Relaxed structures from a DFT study of Si(OEt)4 adsorbed on aminated monoclinic HfO2(001), with 3.8 bridging NH2 and 3.8 bridging OH per nm²

They can include metastable forms and reference structures, such as a clean host or a free molecule. Learned potentials proposed many of the starting structures, and made any amorphous part.

A slab (C8H44Hf32N8O68Si), relaxed in r2SCAN+rVV10 with the first 40 atoms held:
161
Lattice="10.179 0 0 0 10.3684 0 0 0 36" pbc="T T F"
H 4.284 1.05 5.001
H 9.373 1.047 5
H 4.287 6.232 5
H 9.374 6.232 5.001
H 3.098 2.048 5.49
H 8.188 2.046 5.488
H 3.101 7.231 5.486
H 8.187 7.23 5.488
N 3.767 1.36 5.815
N 8.857 1.359 5.814
N 3.769 6.543 5.813
N 8.856 6.543 5.814
O 4.429 3.962 6.258
O 9.518 3.962 6.258
O 4.428 9.146 6.258
O 9.518 9.146 6.258
H 0.518 0.019 6.366
H 5.608 0.019 6.365
H 0.519 5.203 6.365
H 5.607 5.203 6.369
O 1.145 0.739 6.639
O 6.234 0.739 6.64
O 1.146 5.925 6.638
O 6.234 5.923 6.642
Hf 2.993 4.974 7.156
Hf 8.082 4.974 7.157
Hf 2.992 10.159 7.157
Hf 8.082 10.158 7.157
Hf 5.071 2.413 7.383
Hf 10.161 2.412 7.382
Hf 5.071 7.597 7.383
Hf 10.16 7.596 7.383
O 1.775 3.385 7.637
O 6.864 3.384 7.637
O 1.775 8.568 7.637
O 6.864 8.569 7.637
O 3.574 1.24 8.471
O 8.664 1.239 8.471
O 3.574 6.424 8.47
O 8.663 6.423 8.471
O 4.037 3.896 8.773
O 9.129 3.896 8.768
O 4.038 9.084 8.775
O 9.131 9.081 8.773
O 0.785 1.69 9.329
O 5.868 1.692 9.332
O 0.78 6.876 9.328
O 5.87 6.877 9.329
Hf 2.467 2.774 9.66
Hf 7.555 2.773 9.65
Hf 2.461 7.965 9.658
Hf 7.553 7.962 9.654
Hf 4.695 0.224 10.116
Hf 9.8 0.216 10.112
Hf 4.694 5.407 10.107
Hf 9.784 5.406 10.104
O 1.319 4.296 10.363
O 6.409 4.301 10.358
O 1.331 9.489 10.377
O 6.409 9.491 10.36
O 8.223 1.33 11.043
O 3.124 6.518 11.04
O 8.217 6.517 11.042
O 3.117 1.333 11.08
O 3.624 3.831 11.328
O 8.709 3.836 11.314
O 3.629 9.028 11.331
O 8.715 9.024 11.323
O 0.345 0.86 12.022
O 5.422 0.863 12.021
O 0.338 6.044 12.008
O 5.422 6.048 12.012
Hf 2.06 4.948 12.253
Hf 7.137 4.945 12.254
Hf 2.077 10.143 12.301
Hf 7.144 10.13 12.262
Hf 4.271 2.387 12.75
Hf 9.363 2.389 12.698
Hf 4.293 7.602 12.716
Hf 9.383 7.586 12.708
O 0.883 3.461 13.029
O 5.964 3.469 13.028
O 0.918 8.633 13.007
O 6.007 8.626 13.01
O 7.787 1.273 13.6
O 2.725 6.46 13.592
O 7.795 6.459 13.597
O 2.687 1.277 13.716
O 3.163 3.939 13.883
O 8.273 3.936 13.872
O 3.23 9.144 13.909
O 8.286 9.123 13.89
O 4.966 1.822 14.749
O 10.027 1.81 14.718
O 10.043 7.005 14.724
O 4.972 6.996 14.754
Hf 1.695 7.913 14.941
Hf 1.598 2.804 14.976
Hf 6.777 2.756 14.968
Hf 6.786 7.921 14.967
Hf 8.842 0.202 15.221
Hf 3.765 5.38 15.196
Hf 8.842 5.4 15.195
Hf 3.796 0.217 15.346
O 0.544 4.505 15.618
O 0.499 9.572 15.649
O 5.65 9.629 15.63
O 5.63 4.445 15.695
H 1.188 5.226 15.919
H 6.27 10.35 15.933
H 6.252 5.161 15.994
H 1.094 10.275 16.001
O 7.402 1.215 16.121
O 2.293 6.336 16.1
O 7.419 6.399 16.136
O 2.147 1.17 16.212
N 3.025 3.761 16.502
N 8.11 3.799 16.508
N 2.985 8.874 16.467
H 3.712 8.19 16.645
N 8.069 8.998 16.557
H 8.812 3.114 16.77
H 3.812 3.177 16.771
H 8.734 8.309 16.886
H 2.6 4.086 17.365
H 7.63 4.07 17.358
H 2.589 9.102 17.377
H 7.53 9.289 17.365
O 4.002 0.946 17.478
H 6.017 0.982 17.824
O 0.759 2.193 17.761
Si 2.289 1.405 17.935
H 0.013 4.774 18.111
H 0.695 8.002 18.082
H 5.291 9.015 18.281
C 5.099 0.797 18.386
H 10.011 10.328 18.42
H 9.19 2.546 18.746
O 1.892 10.34 18.682
C 0.08 2.758 18.877
C 0.299 4.252 19.024
C 5.14 9.793 19.032
H 5.019 1.582 19.139
O 2.848 2.453 19.127
C 0.533 8.401 19.086
C 0.596 9.913 19.088
H 1.346 4.47 19.238
H 9.733 8.064 19.437
H 4.211 9.576 19.561
H 1.298 7.98 19.741
H 5.967 9.747 19.746
H 0.378 2.252 19.801
H 9.87 4.64 19.846
H 0.392 10.294 20.097
C 2.999 2.144 20.499
H 3.458 1.156 20.633
H 4.833 3.263 20.706
H 2.016 2.098 20.989
H 3.369 4.193 21.042
C 3.841 3.216 21.159
H 3.956 3.012 22.226

A slab (C8H44Hf32N8O68Si), relaxed in r2SCAN+rVV10 with the first 40 atoms held:
161
Lattice="10.179 0 0 0 10.3684 0 0 0 36" pbc="T T F"
H 4.284 1.05 5.001
H 9.373 1.047 5
H 4.287 6.232 5
H 9.374 6.232 5.001
H 3.098 2.048 5.49
H 8.188 2.046 5.488
H 3.101 7.231 5.486
H 8.187 7.23 5.488
N 3.767 1.36 5.815
N 8.857 1.359 5.814
N 3.769 6.543 5.813
N 8.856 6.543 5.814
O 4.429 3.962 6.258
O 9.518 3.962 6.258
O 4.428 9.146 6.258
O 9.518 9.146 6.258
H 0.518 0.019 6.366
H 5.608 0.019 6.365
H 0.519 5.203 6.365
H 5.607 5.203 6.369
O 1.145 0.739 6.639
O 6.234 0.739 6.64
O 1.146 5.925 6.638
O 6.234 5.923 6.642
Hf 2.993 4.974 7.156
Hf 8.082 4.974 7.157
Hf 2.992 10.159 7.157
Hf 8.082 10.158 7.157
Hf 5.071 2.413 7.383
Hf 10.161 2.412 7.382
Hf 5.071 7.597 7.383
Hf 10.16 7.596 7.383
O 1.775 3.385 7.637
O 6.864 3.384 7.637
O 1.775 8.568 7.637
O 6.864 8.569 7.637
O 3.574 1.24 8.471
O 8.664 1.239 8.471
O 3.574 6.424 8.47
O 8.663 6.423 8.471
O 4.039 3.9 8.774
O 9.132 3.897 8.772
O 4.038 9.081 8.769
O 9.129 9.08 8.77
O 0.78 1.692 9.328
O 5.87 1.695 9.331
O 0.784 6.874 9.331
O 5.866 6.88 9.335
Hf 2.462 2.781 9.657
Hf 7.553 2.779 9.654
Hf 2.469 7.957 9.658
Hf 7.555 7.957 9.652
Hf 4.697 0.22 10.105
Hf 9.783 0.222 10.104
Hf 4.696 5.407 10.116
Hf 9.8 5.4 10.114
O 1.331 4.305 10.378
O 6.413 4.312 10.356
O 1.319 9.481 10.357
O 6.412 9.486 10.358
O 3.126 1.333 11.036
O 8.216 1.332 11.043
O 8.222 6.514 11.048
O 3.117 6.515 11.082
O 3.629 3.844 11.326
O 8.716 3.838 11.322
O 3.626 9.01 11.317
O 8.71 9.019 11.319
O 0.339 0.861 12.006
O 5.417 0.854 12.015
O 0.344 6.044 12.027
O 5.421 6.04 12.026
Hf 2.063 10.133 12.241
Hf 7.147 4.947 12.264
Hf 2.077 4.958 12.301
Hf 7.136 10.125 12.258
Hf 4.298 2.421 12.709
Hf 9.379 2.398 12.706
Hf 4.274 7.571 12.749
Hf 9.361 7.573 12.705
O 0.914 3.45 13.005
O 6.021 3.428 12.992
O 0.882 8.646 13.023
O 5.968 8.644 13.026
O 2.724 1.282 13.581
O 7.798 1.268 13.599
O 7.787 6.457 13.612
O 2.685 6.457 13.722
O 8.293 3.941 13.892
O 3.234 3.96 13.902
O 3.169 9.129 13.855
O 8.27 9.115 13.882
O 4.976 1.824 14.748
O 10.037 1.816 14.726
O 10.033 6.994 14.734
O 4.954 7.017 14.757
Hf 1.684 2.728 14.931
Hf 6.798 2.732 14.96
Hf 6.77 7.936 14.982
Hf 1.616 7.982 14.954
Hf 3.765 0.209 15.173
Hf 8.843 0.204 15.205
Hf 8.835 5.392 15.23
Hf 3.805 5.385 15.351
O 0.503 4.404 15.649
O 5.667 4.453 15.588
O 0.542 9.672 15.625
O 5.626 9.636 15.691
H 1.183 0.024 15.925
H 6.273 5.172 15.93
H 1.094 5.089 16.03
H 6.249 10.352 15.99
O 2.295 1.152 16.088
O 7.417 1.21 16.136
O 7.385 6.394 16.137
O 2.211 6.395 16.254
N 2.951 3.683 16.45
N 3.021 8.961 16.437
N 8.102 8.979 16.53
H 3.664 2.989 16.642
N 8.074 3.809 16.558
H 3.804 8.357 16.672
H 8.793 8.294 16.823
H 8.743 3.121 16.886
H 2.562 9.206 17.305
H 2.562 3.929 17.357
H 7.539 4.1 17.368
H 7.611 9.271 17.368
O 4.073 5.978 17.525
H 5.361 3.46 17.856
O 0.829 7.323 17.908
Si 2.385 6.58 17.974
H 0.824 2.795 18.229
H 6.001 5.876 18.205
H 10.036 9.829 18.158
H 10.129 5.125 18.531
C 5.012 5.513 18.508
H 4.922 8.171 18.463
C 5.045 4.012 18.74
H 3.678 10.352 18.725
O 2.013 5.157 18.756
H 9.323 7.575 19.029
O 2.975 7.729 19.037
C 0.197 7.891 19.048
H 4.074 3.642 19.068
C 0.278 9.406 19.07
C 0.677 3.218 19.226
C 0.727 4.731 19.196
H 1.312 9.736 19.162
C 4.227 8.325 19.3
H 5.769 3.812 19.535
H 4.76 5.985 19.457
H 9.886 2.882 19.6
C 4.075 9.808 19.584
H 5.049 10.236 19.833
H 1.453 2.815 19.88
H 9.897 9.8 19.923
H 0.636 7.493 19.97
H 0.537 5.133 20.198
H 4.678 7.848 20.179
H 3.405 9.969 20.43

A slab (C8H44Hf32N8O68Si), relaxed in r2SCAN+rVV10 with the first 40 atoms held:
161
Lattice="10.179 0 0 0 10.3684 0 0 0 36" pbc="T T F"
H 4.284 1.05 5.001
H 9.373 1.047 5
H 4.287 6.232 5
H 9.374 6.232 5.001
H 3.098 2.048 5.49
H 8.188 2.046 5.488
H 3.101 7.231 5.486
H 8.187 7.23 5.488
N 3.767 1.36 5.815
N 8.857 1.359 5.814
N 3.769 6.543 5.813
N 8.856 6.543 5.814
O 4.429 3.962 6.258
O 9.518 3.962 6.258
O 4.428 9.146 6.258
O 9.518 9.146 6.258
H 0.518 0.019 6.366
H 5.608 0.019 6.365
H 0.519 5.203 6.365
H 5.607 5.203 6.369
O 1.145 0.739 6.639
O 6.234 0.739 6.64
O 1.146 5.925 6.638
O 6.234 5.923 6.642
Hf 2.993 4.974 7.156
Hf 8.082 4.974 7.157
Hf 2.992 10.159 7.157
Hf 8.082 10.158 7.157
Hf 5.071 2.413 7.383
Hf 10.161 2.412 7.382
Hf 5.071 7.597 7.383
Hf 10.16 7.596 7.383
O 1.775 3.385 7.637
O 6.864 3.384 7.637
O 1.775 8.568 7.637
O 6.864 8.569 7.637
O 3.574 1.24 8.471
O 8.664 1.239 8.471
O 3.574 6.424 8.47
O 8.663 6.423 8.471
O 4.04 3.897 8.768
O 9.127 3.896 8.772
O 4.042 9.081 8.773
O 9.127 9.083 8.776
O 0.779 1.692 9.331
O 5.874 1.691 9.331
O 0.781 6.876 9.328
O 5.869 6.878 9.329
Hf 2.465 2.774 9.65
Hf 7.557 2.774 9.66
Hf 2.463 7.962 9.653
Hf 7.551 7.965 9.659
Hf 4.711 0.216 10.112
Hf 9.785 0.224 10.116
Hf 4.695 5.406 10.104
Hf 9.784 5.407 10.107
O 1.319 4.301 10.359
O 6.409 4.297 10.362
O 1.319 9.49 10.36
O 6.422 9.49 10.377
O 3.133 1.33 11.043
O 3.128 6.517 11.041
O 8.214 6.518 11.041
O 8.207 1.333 11.08
O 3.62 3.836 11.314
O 8.713 3.831 11.327
O 3.626 9.024 11.323
O 8.719 9.029 11.333
O 0.334 0.863 12.02
O 5.435 0.86 12.023
O 0.333 6.049 12.011
O 5.427 6.044 12.008
Hf 2.047 4.945 12.254
Hf 7.15 4.949 12.252
Hf 2.055 10.13 12.262
Hf 7.167 10.142 12.303
Hf 4.273 2.389 12.697
Hf 9.362 2.387 12.748
Hf 4.294 7.586 12.707
Hf 9.382 7.601 12.717
O 0.874 3.47 13.028
O 5.972 3.463 13.029
O 0.917 8.626 13.011
O 6.009 8.631 13.006
O 2.698 1.273 13.6
O 2.707 6.459 13.597
O 7.815 6.459 13.592
O 7.778 1.276 13.715
O 3.183 3.936 13.872
O 8.253 3.939 13.88
O 3.197 9.123 13.89
O 8.319 9.142 13.914
O 4.938 1.813 14.716
O 10.057 1.82 14.746
O 4.955 7.004 14.724
O 10.062 6.995 14.754
Hf 6.783 7.913 14.945
Hf 1.688 2.756 14.969
Hf 6.688 2.805 14.972
Hf 1.698 7.92 14.967
Hf 3.752 0.204 15.22
Hf 3.753 5.398 15.196
Hf 8.855 5.38 15.195
Hf 8.89 0.216 15.346
O 5.632 4.503 15.625
O 0.562 9.627 15.632
O 5.591 9.578 15.637
O 0.54 4.444 15.696
H 6.277 5.223 15.926
H 1.182 10.348 15.937
H 1.162 5.16 15.995
H 6.185 10.282 15.987
O 2.312 1.215 16.122
O 7.385 6.336 16.1
O 2.33 6.398 16.135
O 7.24 1.171 16.208
N 3.021 3.798 16.509
N 8.11 3.761 16.497
N 8.069 8.876 16.476
N 2.982 8.997 16.554
H 8.795 8.191 16.652
H 3.725 3.115 16.771
H 8.898 3.176 16.765
H 3.651 8.307 16.877
H 2.541 4.069 17.36
H 7.688 4.082 17.362
H 7.692 9.116 17.39
H 2.447 9.284 17.366
O 9.1 0.949 17.47
H 0.934 0.98 17.828
O 5.833 2.161 17.759
Si 7.38 1.407 17.928
H 5.061 4.709 18.188
H 0.193 9.013 18.289
C 0.012 0.797 18.384
H 5.677 8.841 18.374
H 4.937 0.061 18.558
H 4.071 2.454 18.739
O 7.007 10.359 18.713
C 5.137 2.672 18.888
C 5.73 9.779 18.942
C 0.048 9.796 19.036
H 10.108 1.583 19.136
O 7.948 2.482 19.088
C 5.336 4.163 19.091
H 6.377 4.385 19.328
H 9.3 9.587 19.572
H 0.88 9.75 19.745
H 5.433 2.132 19.795
H 4.708 4.518 19.912
C 5.539 9.502 20.417
C 8.093 2.238 20.473
H 9.988 3.266 20.618
H 4.577 9.013 20.589
H 8.497 1.234 20.654
H 6.33 8.848 20.788
H 8.578 4.29 20.903
H 5.563 0.06 20.994
H 7.112 2.274 20.969
C 8.995 3.296 21.073
H 9.102 3.144 22.148

A slab (C8H44Hf32N8O68Si), relaxed in r2SCAN+rVV10 with the first 40 atoms held:
161
Lattice="10.179 0 0 0 10.3684 0 0 0 36" pbc="T T F"
H 4.284 1.05 5.001
H 9.373 1.047 5
H 4.287 6.232 5
H 9.374 6.232 5.001
H 3.098 2.048 5.49
H 8.188 2.046 5.488
H 3.101 7.231 5.486
H 8.187 7.23 5.488
N 3.767 1.36 5.815
N 8.857 1.359 5.814
N 3.769 6.543 5.813
N 8.856 6.543 5.814
O 4.429 3.962 6.258
O 9.518 3.962 6.258
O 4.428 9.146 6.258
O 9.518 9.146 6.258
H 0.518 0.019 6.366
H 5.608 0.019 6.365
H 0.519 5.203 6.365
H 5.607 5.203 6.369
O 1.145 0.739 6.639
O 6.234 0.739 6.64
O 1.146 5.925 6.638
O 6.234 5.923 6.642
Hf 2.993 4.974 7.156
Hf 8.082 4.974 7.157
Hf 2.992 10.159 7.157
Hf 8.082 10.158 7.157
Hf 5.071 2.413 7.383
Hf 10.161 2.412 7.382
Hf 5.071 7.597 7.383
Hf 10.16 7.596 7.383
O 1.775 3.385 7.637
O 6.864 3.384 7.637
O 1.775 8.568 7.637
O 6.864 8.569 7.637
O 3.574 1.24 8.471
O 8.664 1.239 8.471
O 3.574 6.424 8.47
O 8.663 6.423 8.471
O 4.038 3.898 8.774
O 9.129 3.897 8.774
O 4.038 9.082 8.775
O 9.128 9.081 8.774
O 0.783 1.689 9.327
O 5.872 1.689 9.328
O 0.782 6.874 9.328
O 5.871 6.875 9.329
Hf 2.464 2.776 9.657
Hf 7.554 2.776 9.656
Hf 2.464 7.96 9.657
Hf 7.554 7.959 9.656
Hf 4.697 0.223 10.11
Hf 9.788 0.222 10.109
Hf 4.697 5.407 10.11
Hf 9.789 5.405 10.111
O 1.322 4.3 10.37
O 6.409 4.3 10.367
O 1.321 9.483 10.37
O 6.408 9.482 10.369
O 3.126 1.332 11.048
O 8.218 1.333 11.045
O 3.127 6.516 11.049
O 8.218 6.516 11.046
O 3.626 3.838 11.329
O 8.714 3.839 11.33
O 3.624 9.022 11.334
O 8.712 9.023 11.33
O 0.341 0.868 12.013
O 5.428 0.868 12.014
O 0.341 6.052 12.017
O 5.428 6.053 12.017
Hf 7.144 4.946 12.268
Hf 2.063 4.951 12.273
Hf 2.058 10.133 12.27
Hf 7.144 10.133 12.267
Hf 4.287 2.403 12.722
Hf 9.379 2.401 12.718
Hf 4.287 7.585 12.726
Hf 9.373 7.582 12.718
O 0.899 3.462 13.028
O 5.987 3.457 13.027
O 0.889 8.651 13.032
O 5.98 8.653 13.038
O 2.711 1.278 13.615
O 7.8 1.275 13.607
O 2.712 6.466 13.618
O 7.793 6.458 13.609
O 8.277 3.935 13.899
O 3.198 3.952 13.9
O 3.184 9.127 13.905
O 8.276 9.121 13.9
O 10.052 1.814 14.748
O 10.041 7.001 14.748
O 4.963 1.808 14.754
O 4.959 7.011 14.765
Hf 1.684 2.753 14.976
Hf 6.77 2.753 14.98
Hf 1.667 7.941 14.979
Hf 6.769 7.939 14.985
Hf 3.75 0.207 15.237
Hf 8.845 0.212 15.22
Hf 8.837 5.392 15.224
Hf 3.748 5.408 15.253
O 0.518 4.444 15.677
O 5.613 4.436 15.667
O 0.521 9.634 15.694
O 5.614 9.632 15.704
H 6.209 5.141 16.024
H 1.144 5.166 15.962
H 1.147 10.356 15.979
H 6.238 10.353 15.987
O 2.304 1.209 16.141
O 7.411 1.221 16.136
O 2.272 6.4 16.133
O 7.414 6.415 16.136
N 2.971 3.802 16.521
N 8.062 3.822 16.564
N 2.973 8.991 16.565
N 8.075 9.01 16.561
H 3.676 3.132 16.803
H 8.723 3.126 16.889
H 3.611 8.274 16.891
H 8.734 8.314 16.89
H 2.48 4.079 17.366
H 7.516 4.102 17.372
H 2.442 9.302 17.37
H 7.561 9.336 17.37
H 5.075 1.631 17.541
H 5.522 7.941 17.798
H 0.154 5.17 18.12
O 4.75 6.137 18.345
H 7.419 6.518 18.462
H 1.991 6.807 18.534
H 4.482 0.349 18.618
C 4.96 1.331 18.587
C 5.462 7.336 18.707
H 3.121 2.403 18.922
H 5.966 1.254 19.002
C 0.241 5.687 19.078
H 9.765 6.561 19.063
O 4.772 3.626 19.228
C 6.848 7.04 19.23
C 4.133 2.35 19.335
O 2.515 4.952 19.277
C 1.668 6.112 19.316
Si 4.132 5.098 19.439
H 4.874 7.893 19.444
H 7.361 7.977 19.465
H 10.071 5.011 19.861
H 6.801 6.442 20.14
H 1.774 6.596 20.295
H 4.052 2.078 20.394
O 4.507 5.713 20.905
H 5.074 4.003 21.919
H 2.561 4.052 21.881
C 4.524 4.934 22.099
C 3.127 4.638 22.607
H 5.085 5.511 22.837
H 2.585 5.567 22.793
H 3.178 4.076 23.542

The free adsorbate (C8H20O4Si), relaxed in r2SCAN+rVV10:
33
C8H20O4Si
Si 0.052 0.109 -0.566
C 0.59 2.008 2.454
C 1.369 0.975 1.671
O 1.062 1.057 0.282
H -0.482 1.822 2.372
H 0.799 3.011 2.08
H 0.864 1.97 3.511
H 1.15 -0.03 2.044
H 2.445 1.148 1.769
C -1.276 -3.069 -0.317
C -1.737 -1.745 0.255
O -0.636 -0.881 0.536
H -2.131 -3.731 -0.47
H -0.778 -2.921 -1.276
H -0.579 -3.556 0.365
H -2.43 -1.25 -0.436
H -2.263 -1.897 1.201
C -1.646 3.205 -0.708
C -2.051 1.747 -0.687
O -1.086 0.946 -1.367
H -2.404 3.818 -0.216
H -0.695 3.343 -0.192
H -1.533 3.549 -1.736
H -2.181 1.396 0.345
H -3.005 1.604 -1.202
C 2.485 -2.168 -0.735
C 2.235 -1.009 -1.679
O 0.855 -0.661 -1.746
H 1.91 -3.043 -1.039
H 3.545 -2.432 -0.734
H 2.197 -1.909 0.286
H 2.817 -0.134 -1.372
H 2.535 -1.272 -2.696
